Computed values

| formula | symmetry | functional | result |
|---|---|---|---|
| Sr₅Ga₂Sb | I4/mcm, #140 | r²SCAN | strontium 4d density of states at the Fermi energy per eV per strontium atom 0.33; gallium 4s density of states at the Fermi energy per eV per gallium atom 0.011; gallium 4p density of states at the Fermi energy per eV per gallium atom 0.51; antimony 5s density of states at the Fermi energy per eV per antimony atom 0.002; antimony 5p density of states at the Fermi energy per eV per antimony atom 0.062 |
| Sc₄RhZn | F4̄3m, #216 | r²SCAN | scandium 3d density of states at the Fermi energy per eV per scandium atom 1.07; rhodium 4d density of states at the Fermi energy per eV per rhodium atom 0.20; zinc 3d density of states at the Fermi energy per eV per zinc atom 0.017 |
| Sc₅TiNi₆ | Immm, #71 | r²SCAN | scandium 3d density of states at the Fermi energy per eV per scandium atom 0.63; titanium 3d density of states at the Fermi energy per eV per titanium atom 0.93; nickel 3d density of states at the Fermi energy per eV per nickel atom 0.49 |
| MgRh₂Sn₂ | P4/mbm, #127 | r²SCAN | rhodium 4d density of states at the Fermi energy per eV per rhodium atom 0.27; tin 5s density of states at the Fermi energy per eV per tin atom 0.033; tin 5p density of states at the Fermi energy per eV per tin atom 0.21 |
| MgZr₄Rh | P4/mmm, #123 | r²SCAN | zirconium 4d density of states at the Fermi energy per eV per zirconium atom 0.69; rhodium 4d density of states at the Fermi energy per eV per rhodium atom 0.49 |
| YCr₆Ge₆ | Amm2, #38 | r²SCAN | yttrium 4d density of states at the Fermi energy per eV per yttrium atom 0.38; chromium 3d density of states at the Fermi energy per eV per chromium atom 0.44; germanium 4s density of states at the Fermi energy per eV per germanium atom 0.024; germanium 4p density of states at the Fermi energy per eV per germanium atom 0.12 |
| LiPaIr | P4/nmm, #129 | r²SCAN | protactinium 6d density of states at the Fermi energy per eV per protactinium atom 0.38; protactinium 5f density of states at the Fermi energy per eV per protactinium atom 0.81; iridium 5d density of states at the Fermi energy per eV per iridium atom 0.060 |
| Ta₈Ir | I4/mmm, #139 | r²SCAN | tantalum 5d density of states at the Fermi energy per eV per tantalum atom 0.77; iridium 5d density of states at the Fermi energy per eV per iridium atom 0.40 |
| Y₃RuCu₂ | P4/mmm, #123 | r²SCAN | yttrium 4d density of states at the Fermi energy per eV per yttrium atom 0.63; ruthenium 4d density of states at the Fermi energy per eV per ruthenium atom 0.33; copper 3d density of states at the Fermi energy per eV per copper atom 0.094 |
| Ba5Ag2Zn5 | C2/m | r²SCAN | barium 5d density of states at the Fermi energy per eV per barium atom 0.97; silver 4d density of states at the Fermi energy per eV per silver atom 0.030; zinc 3d density of states at the Fermi energy per eV per zinc atom 0.004 |
| Rh₂HfSn | I4/mmm, #139 | r²SCAN | rhodium 4d density of states at the Fermi energy per eV per rhodium atom 0.34; hafnium 5d density of states at the Fermi energy per eV per hafnium atom 0.22; tin 5s density of states at the Fermi energy per eV per tin atom 0.005; tin 5p density of states at the Fermi energy per eV per tin atom 0.20 |
| Sc₂ZrAl | I4/mmm, #139 | r²SCAN | scandium 3d density of states at the Fermi energy per eV per scandium atom 1.07; zirconium 4d density of states at the Fermi energy per eV per zirconium atom 1.31; aluminum 3p density of states at the Fermi energy per eV per aluminum atom 0.25 |
| Ni₅CuB₂ | Immm, #71 | r²SCAN | nickel 3d density of states at the Fermi energy per eV per nickel atom 0.42; copper 3d density of states at the Fermi energy per eV per copper atom 0.19; boron 2p density of states at the Fermi energy per eV per boron atom 0.16 |
| Hf₃MoZn₂ | Cmmm, #65 | r²SCAN | hafnium 5d density of states at the Fermi energy per eV per hafnium atom 1.03; molybdenum 4d density of states at the Fermi energy per eV per molybdenum atom 0.50; zinc 3d density of states at the Fermi energy per eV per zinc atom 0.026 |
| Ca2Cu4Sn3Ge | P-4m2 | r²SCAN | calcium 3d density of states at the Fermi energy per eV per calcium atom 0.29; copper 3d density of states at the Fermi energy per eV per copper atom 0.12; tin 5s density of states at the Fermi energy per eV per tin atom 0.050; tin 5p density of states at the Fermi energy per eV per tin atom 0.52; germanium 4s density of states at the Fermi energy per eV per germanium atom 0.082; germanium 4p density of states at the Fermi energy per eV per germanium atom 0.37 |
| La₃Rh₄Al₇ | C2/m, #12 | r²SCAN | lanthanum 5d density of states at the Fermi energy per eV per lanthanum atom 0.61; lanthanum 4f density of states at the Fermi energy per eV per lanthanum atom 0.073; rhodium 4d density of states at the Fermi energy per eV per rhodium atom 0.41; aluminum 3p density of states at the Fermi energy per eV per aluminum atom 0.38 |